According to PBE0, NaSrFeIrO6 [R3] has an atomic volume of 11.6 Å³ per atom.
At the PBE level, Ta5RuB4 [P4/m] shows an atomic volume of 12.3 Å³ per atom.